Task: estimate the DFT-HSE06 result for the (101) surface of Li2CaGeO4 (I-42m) (ending in half a plane of Ca over O, from the bulk band edges).
Answer: EA -0.2 eV

Task: estimate the DFT-r2SCAN result for a (100)-oriented surface of tetragonal RbNa2NiO2 (I4/mmm) (RbNa2NiO2 termination above RbNa2NiO2, from the bulk band edges).
Answer: EA 1.5 eV

Q: What does DFT-r2SCAN give for a (011)-oriented surface of orthorhombic Ba2InGaO5 (Imma) (a half layer of In termination above O, from the bulk band edges)?
A: The EA is 1.8 eV.

Task: estimate the DFT-HSE06 result for a (010)-oriented surface of orthorhombic Ba2Al6O11 (Pnnm) (Ba termination above 2 O, from the bulk band edges).
Answer: EA -1.3 eV

Task: estimate the DFT-r2SCAN result for a (001)-oriented surface of triclinic Ba(PF6)F (P-1) (a half layer of F termination above F and F, from the bulk band edges).
Answer: EA 1.1 eV

Task: estimate the DFT-r2SCAN result for a (100)-oriented surface of monoclinic Cu2MoO5 (C2/m) (2 O termination above Cu, from the bulk band edges).
Answer: EA 5.2 eV

Task: estimate the DFT-HSE06 result for a (100)-oriented surface of orthorhombic Sr4(CN2)N2 (Pnma) (Sr termination above N, N and Sr, from the bulk band edges) (remark: The ionisation energy lies outside the usual range, so it may be wrong).
Answer: EA -0.2 eV

Task: estimate the DFT-r2SCAN result for a (100)-oriented surface of orthorhombic Cd4OS3 (Pmn21) (Cd termination above 2 S, from the bulk band edges).
Answer: EA 5.4 eV

Q: What does DFT-HSE06 give for the (0001) surface of Y6TeO12 (R-3) (ending in 3 O over 3 O and 3 Y, from the bulk band edges)?
A: The EA is 2.5 eV.

Q: What does DFT-HSE06 give for a (101)-oriented surface of orthorhombic BaCu2O3 (Cmmm) (BaCu2O3 termination above BaCu2O3, from the bulk band edges)?
A: The EA is 1.6 eV.

Task: estimate the DFT-HSE06 result for a (10-11)-oriented surface of calcite (calcium carbonate) (a half layer of CaO2 termination above CO, from the bulk band edges).
Answer: EA 0.1 eV

Task: estimate the DFT-HSE06 result for a (110)-oriented surface of scheelite-type zirconium silicate (2 O termination above ZrSi, from the bulk band edges).
Answer: EA 2.6 eV